Computed values

| Formula | Symmetry | Method | Result |
|---|---|---|---|
| SrScGe | P4/nmm | DFT (r2SCAN) | electrons per atom (filled shells, Sc 3d) 1.8; band centre from the Fermi level (filled shells, Sc 3d) -1.54 eV; electrons per atom (filled shells, Ge 4s) 1.6; band centre from the Fermi level (filled shells, Ge 4s) -8.30 eV; electrons per atom (filled shells, Ge 4p) 3.9; band centre from the Fermi level (filled shells, Ge 4p) -2.03 eV |
| 6H-perovskite Ba3HoRu2O9 | - | DFT (r2SCAN) | mean electron effective mass 9.50 m_e |
| Ba2Ga5Sn3 | P-4m2 | DFT (r2SCAN) | plasma frequency 4.74 eV; rms Fermi velocity 8.81 ×10⁵ m/s; resistivity times mean free path 21.4 ×10⁻¹⁶ Ω m²; lowest plasma frequency 1.30 eV; highest plasma frequency 5.73 eV; resistivity times mean free path along best axis 14.9 ×10⁻¹⁶ Ω m² |
| CrB-type ThRh | - | DFT (r2SCAN) | interband ε2 (3 eV) 16; interband ε2 (5 eV) 13 |
| CsPOS2 | Immm | r2SCAN+rVV10 | formation energy -1.36 eV/atom |
| Rb2CeAg2Se4 | C2/m | r2SCAN+rVV10 | mean Bader charge (Rb) 0.80 e; mean Bader charge (Ag) 0.22 e; mean Bader charge (Ce) 1.84 e; mean Bader charge (Se) -0.97 e |
| Y6IrTe5 | C2/m | r2SCAN+rVV10 | shear modulus 33.0 GPa; Young's modulus 82.5 GPa; Poisson ratio 0.25; density 6.47 g/cm³; hydrostatic bulk modulus 54.8 GPa; universal anisotropy index 0.41 |
| HgIn2NpCl6 | R3 | r2SCAN+rVV10 | net magnetic moment 0.30 μB/atom |
| BaN | C2/m | r2SCAN+rVV10 | absorption of a small sphere in water (400 to 700 nm) 27 μm²/μm³; absorption of a small sphere in water (700 to 1350 nm) 20 μm²/μm³ |
| AgAl | Pmmn | DFT (r2SCAN) | states at the Fermi level 0.22 per eV per atom |
| YZrO3 | C2 | DFT (r2SCAN) | nearest neighbours (Zr–O) 2.07 Å; nearest neighbours (Y–O) 2.19 Å |
| Ag4Au7Ge | P-1 | DFT (r2SCAN) | states at the Fermi level 0.29 per eV per atom |